Fe$_{2}$Sr$_{3}$O$_{5}$Br$_{2}$ [#139] by r²SCAN+U+rVV10 → u$_{rms}$,∥c(Sr, 298 K) 0.106 angstrom, root-mean-square displacement of strontium perpendicular to the c axis at 298 K 0.086 angstrom, u$_{rms}$,∥c(Fe, 298 K) 0.077 angstrom, root-mean-square displacement of iron perpendicular to the c axis at 298 K 0.068 angstrom, u$_{rms}$,∥c(O, 298 K) 0.111 angstrom, root-mean-square displacement of oxygen perpendicular to the c axis at 298 K 0.091 angstrom
lutetium disilicate [#96] by r²SCAN → refractive index n$_{⊥}$ for polarisation normal to c 1.818, refractive index for light polarized along the c axis 1.804 [lab value: Lu2Si2O7 (C2/m): refractive index = 1.74 (Ce-doped)]
KPrS$_{2}$O$_{8}$ [#2] by r²SCAN (remark: 4f levels left out) → energy above the ground-state hull 0.0 meV/atom, density 3.86 g cm⁻³ [lab value: density = 3.81 g/cm³ (pycnometry)]
TlCdZrF7 [Cmcm] by r²SCAN (remark: has imaginary modes) → high-frequency dielectric constant 2.58, refractive index n 1.60, birefringence magnitude 0.018, sub-gap reflectivity R 0.054, electronic polarizability 13.2 Å³ per formula unit, largest ω$_{LO}$ among the polar modes 592 cm^-1
Te$_{2}$SeO$_{7}$ [#31], holes by r²SCAN + SOC → absolute Seebeck coefficient S(T = 900 K) at doping level N = 1e+18 cm⁻³ 707 uV/K, absolute Seebeck coefficient S(T = 900 K) at doping level N = 1e+19 cm⁻³ 509 uV/K, absolute Seebeck coefficient S(T = 900 K) at doping level N = 1e+20 cm⁻³ 312 uV/K, absolute Seebeck coefficient S(T = 900 K) at doping level N = 1e+21 cm⁻³ 123 uV/K
RuCo$_{2}$Ba$_{3}$O$_{9}$ [#8], at T = 300 K by r²SCAN+U → lattice thermal conductivity κ$_{L}$ of an individual 100 nm crystallite along the a axis 2.9 W m-1 K-1, lattice thermal conductivity along the b axis within a single 100 nm grain 2.9 W m-1 K-1, lattice contribution to the thermal conductivity along c within one grain of size 100 nm 3.2 W m-1 K-1
CeSI [Pbca], at 300 K by r²SCAN+rVV10 → frequency at which the normalised accumulated lattice thermal conductivity for 100 nm crystallites reaches 50% 50 cm^-1, frequency at which the normalised accumulated lattice thermal conductivity for 100 nm crystallites reaches 90% 212 cm^-1
W$_{2}$CaSrO$_{8}$ [#119] by r²SCAN → u$_{rms}$,∥c(O, 298 K) 0.133 angstrom, root-mean-square displacement of oxygen perpendicular to the c axis at 298 K 0.140 angstrom
barium indium oxide [#25], at T = 300 K by r²SCAN → cubic force at classical thermal amplitudes (% of harmonic) 18, percentage contribution of four-phonon processes to the scattering of heat-carrying phonons 11, coherence contribution to lattice thermal conductivity in percent 13
Ag2MgSnS4 [I-4] by r²SCAN + SOC (remark: The undoped crystal's own electrons and holes change the coefficient by 10 μV/K or more up to 10¹⁸ per cm³ at 900 K, and the second set's often at heavier doping and lower temperature too. Those values hang on the gap, and on giving electrons and holes the same relaxation time. r2SCAN usually makes a gap too narrow. HSE06 gives these bands a gap of 1.94 eV) → thermoelectric power of the undoped crystal parallel to the a axis at 900 K -569 uV/K, undoped c-axis Seebeck coefficient at 900 K -552 uV/K
orthorhombic potassium tetrathioantimonate, at T = 300 K by r²SCAN+rVV10 → phonon thermal conductivity 0.43 W m-1 K-1, lattice thermal conductivity without isotope scattering 0.43 W m-1 K-1, lattice thermal conductivity at a crystallite size of 100 nm 0.42 W m-1 K-1, phonon thermal diffusivity 0.32 mm²/s, C$_{V}$ per unit volume 1.36 MJ/(m³ K), heat-capacity-weighted anharmonic linewidth (% of frequency) 7.0
BiAsSe$_{3}$ [#160] by r²SCAN and r²SCAN+rVV10 → low-frequency dielectric constant 402
BaGe2P2 [P42mc] by r²SCAN → high-frequency dielectric constant 10.9, ionic dielectric constant 7.55, refractive index n 3.29, birefringence magnitude 0.137, sub-gap reflectivity R 0.285, electronic polarizability 22.9 Å³ per formula unit
Sr$_{2}$PN$_{3}$ [#64] by r²SCAN → frequency of the strongest IR mode 482 cm^-1, infrared intensity I$_{IR}$ of the strongest IR-active phonon 1303 km/mol, total IR intensity 7347 km/mol, largest ω$_{LO}$ among the polar modes 1015 cm^-1
Ba5Bi2O10 [Cc] by r²SCAN → Ba root mean square displacement (1D RMSD) at 298 K 0.111 angstrom, Bi root mean square displacement (1D RMSD) at 298 K 0.081 angstrom, O root mean square displacement (1D RMSD) at 298 K 0.128 angstrom
La$_{3}$BO$_{3}$S$_{3}$ [#2], electrons by r²SCAN + SOC → (PF/τ)_max (300 K) 5.1 ×10¹⁰ W/(m K² s), (PF/τ)_max (600 K) 9.8 ×10¹⁰ W/(m K² s), (PF/τ)_max (900 K) 14 ×10¹⁰ W/(m K² s)
Ir$_{2}$PdF$_{9}$ [#150] by r²SCAN → mean vibrational wavenumber of the Pd sublattice 126 cm^-1, mean vibrational wavenumber of the Ir sublattice 188 cm^-1, mean vibrational wavenumber of the F sublattice 320 cm^-1
β-germanium disulphide [#14], at T = 300 K by r²SCAN+rVV10 → median phonon group velocity (heat-carrying modes, κ$_{max}$ direction) 1.4 km/s, median τ$_{ph}$ (heat carriers, highest-κ direction) 8.4 ps
Bi2MnS4 [C2/m] by r²SCAN (remark: without LO-TO splitting) → top zone-centre optical mode 298 cm^-1
MgKP [#129], holes by HSE06 + SOC → (PF/τ)_max (300 K) 24 ×10¹⁰ W/(m K² s), (PF/τ)_max (600 K) 51 ×10¹⁰ W/(m K² s), (PF/τ)_max (900 K) 74 ×10¹⁰ W/(m K² s)
GaYBaS$_{4}$ [#11], holes by HSE06 + SOC → (PF/τ)_max (300 K) 10 ×10¹⁰ W/(m K² s), (PF/τ)_max (600 K) 21 ×10¹⁰ W/(m K² s), (PF/τ)_max (900 K) 29 ×10¹⁰ W/(m K² s)
Y2MgTe4 [Fd-3m] by r²SCAN+rVV10 (remark: without LO-TO splitting) → top zone-centre optical mode 235 cm^-1
Zn4P6N12Se [I-43m], electrons by HSE06 + SOC → absolute Seebeck coefficient S(T = 600 K) at doping level N = 1e+18 cm⁻³ -580 uV/K, absolute Seebeck coefficient S(T = 600 K) at doping level N = 1e+19 cm⁻³ -383 uV/K, absolute Seebeck coefficient S(T = 600 K) at doping level N = 1e+20 cm⁻³ -198 uV/K, absolute Seebeck coefficient S(T = 600 K) at doping level N = 1e+21 cm⁻³ -96 uV/K
SnInTe [#166] by r²SCAN + SOC (remark: The undoped crystal's own electrons and holes change the coefficient by 10 μV/K or more up to 10¹⁸ per cm³ at 300 K, up to 10¹⁹ at 600 K and up to 10¹⁹ at 900 K, and the second set's often at heavier doping and lower temperature too. Those values, of which some even have their sign reversed, hang on the gap, and on giving electrons and holes the same relaxation time. r2SCAN usually makes a gap too narrow. HSE06 gives these bands a gap of 0.20 eV) → undoped electrical conductivity over relaxation time along the a axis at room temperature 0.14 ×10¹⁸ per Ω m s, undoped electrical conductivity over relaxation time along the a axis at 600 K 0.59 ×10¹⁸ per Ω m s, undoped electrical conductivity over relaxation time along the a axis at 900 K 1.5 ×10¹⁸ per Ω m s, intrinsic c-axis conductivity normalised by the relaxation time τ at room temperature 0.53 ×10¹⁸ per Ω m s, intrinsic c-axis conductivity normalised by the relaxation time τ at 600 K 1.6 ×10¹⁸ per Ω m s, intrinsic c-axis conductivity normalised by the relaxation time τ at 900 K 3.0 ×10¹⁸ per Ω m s
AgPSe3 [C2/m] by r²SCAN + SOC (remark: The undoped crystal's own electrons and holes change the coefficient by 10 μV/K or more up to 10¹⁹ per cm³ at 900 K, and the second set's often at heavier doping and lower temperature too. Those values hang on the gap, and on giving electrons and holes the same relaxation time. r2SCAN usually makes a gap too narrow. HSE06 gives these bands a gap of 1.53 eV) → S (undoped, highest-σ direction, 600 K) -151 uV/K, S (undoped, highest-σ direction, 900 K) -156 uV/K, intrinsic thermopower along the second most conductive direction at 600 K -47 uV/K, intrinsic thermopower along the second most conductive direction at 900 K 41 uV/K, intrinsic S at T = 600 K along the principal axis with the smallest σ 425 uV/K, intrinsic S at T = 900 K along the principal axis with the smallest σ 300 uV/K
InBa$_{2}$AsS$_{5}$ [#36] by r²SCAN + SOC → intrinsic Seebeck coefficient at 900 K -168 uV/K
AlInSb$_{2}$ [#115] by r²SCAN+rVV10 and r²SCAN → hole Fröhlich parameter α$_{h}$ 0.127, E$_{bind}$ of the hole polaron 3.3 meV, hole polaron effective mass 0.28 m_e, average longitudinal optical (LO) phonon energy 26 meV
SnIn$_{2}$TeO$_{8}$ [#65] by r²SCAN → RMS atomic displacement (Te, a axis, 298 K) 0.053 angstrom, RMS atomic displacement (Te, b axis, 298 K) 0.057 angstrom, u$_{rms}$,∥c(Te, 298 K) 0.047 angstrom, RMS atomic displacement (O, a axis, 298 K) 0.081 angstrom, RMS atomic displacement (O, b axis, 298 K) 0.094 angstrom, u$_{rms}$,∥c(O, 298 K) 0.066 angstrom
iron titanium trioxide [#9] by r²SCAN+U and HSE06 (remark: signs depend on the cell's orientation) → d31 coefficient -0.4 pC/N, d32 coefficient 0.5 pC/N, d33 coefficient 8.6 pC/N, d35 coefficient 2.0 pC/N
Pd$_{2}$CuF$_{6}$ [#136] by r²SCAN and HSE06 (remark: has imaginary modes) → high-frequency dielectric constant 3.03, refractive index n 1.74, birefringence magnitude 0.002, sub-gap reflectivity R 0.073, electronic polarizability 11.3 Å³ per formula unit, largest ω$_{LO}$ among the polar modes 523 cm^-1
HfSi$_{2}$O$_{6}$ [#15], holes by HSE06 + SOC → absolute Seebeck coefficient S(T = 300 K) at doping level N = 1e+18 cm⁻³ 705 uV/K, absolute Seebeck coefficient S(T = 300 K) at doping level N = 1e+19 cm⁻³ 507 uV/K, absolute Seebeck coefficient S(T = 300 K) at doping level N = 1e+20 cm⁻³ 310 uV/K, absolute Seebeck coefficient S(T = 300 K) at doping level N = 1e+21 cm⁻³ 130 uV/K
Ba$_{3}$IrC$_{3}$N$_{3}$ [#176] by HSE06 + SOC → carrier concentration n = p in the undoped material at 600 K 2.5e+15 per cm³, carrier concentration n = p in the undoped material at 900 K 1.8e+17 per cm³